First-principles data

Q: What does r2SCAN give for an In atom (bonded to 5 O and 1 H; to 6 O without the defect; 1.87 Å from the defect) at interstitial H (charge -1; as H on metal; nearest metals Zn at 1.8 Å, In at 1.9 Å, Ga at 2.9 Å, Zn at 2.9 Å and In at 3.1 Å) in amorphous In-Ga-Zn oxide (In:Ga:Zn = 1:4:1) (remark: not checked against measurements; a learned potential made the glass; usually not the lowest form at this charge; without the cell's charged background, about 0.2 eV higher per unit of positive charge; with the core hole its sign may differ)?
A: The initial-state chemical shift of the In 1s binding energy from its mean in the defect-free film is -0.01 eV and the defect-induced initial-state shift in the In 1s binding energy of the same atom is -0.29 eV.

Task: estimate the r2SCAN result for an In atom (bonded to 4 O; 3.71 Å from the defect) at an O vacancy (charge 0; the missing O was bonded to 4 In; nearest metals In at 1.7 Å, In at 2.4 Å, In at 2.5 Å, In at 2.8 Å and Zn at 3.7 Å) in non-crystalline In-Zn oxide of metal composition In:Zn = 2:1 (remark: not checked against measurements; a learned potential made the glass; includes a lasting rearrangement of the glass; with the core hole its sign may differ).
Answer: initial-state chemical shift of the In 1s binding energy from its mean in the defect-free film 0.71 eV and defect-induced initial-state shift in the In 1s binding energy of the same atom 0.33 eV

Q: What does r2SCAN give for an In atom (bonded to 6 O; 3.88 Å from the defect) at an O vacancy holding two H (charge 0; as two H on metals; the missing O was bonded to 2 In and 2 Zn; nearest metals In at 2.0 Å, Zn at 2.0 Å, Zn at 2.2 Å, In at 2.7 Å and Ga at 3.3 Å) in amorphous InGaZnO4 generated with a cooling rate of 3 K/ps (remark: not checked against measurements; a learned potential made the glass; with the core hole its sign may differ)?
A: The initial-state chemical shift of the In 1s binding energy from its mean in the defect-free film is -0.03 eV and the defect-induced initial-state shift in the In 1s binding energy of the same atom is 0.13 eV.